Calculated properties

formula & case & method & sum of the sphere-projected local magnetic moments on the SiI at 8.57 fs [μB] & sum of the sphere-projected local magnetic moments on the SiI at 17.36 fs [μB] & sum of the sphere-projected local magnetic moments on the SiI at 26.26 fs [μB] & sum of the sphere-projected local magnetic moments on the SiI at 35.29 fs [μB] & sum of the sphere-projected local magnetic moments on the SiI at 44.46 fs [μB] & sum of the sphere-projected local magnetic moments on the SiI at 53.79 fs [μB] \\
\hline
Si(111) with an on-top H monolayer (one per top Si) in which I replaces H at an areal density of 0.9 nm⁻² & recoil ejection of SiI from the surface, one run with SiI recoiling as a unit at an initial 30.81 eV along the outward normal, bound to the surface by 3 Si–Si bonds, its Si starting 2.49 Å below the uppermost atom, 1.15 nm² supercell at 0 K & r2SCAN molecular dynamics & 0.00 & 0.00 & 0.22 & 0.22 & 0.15 & 0.16 \\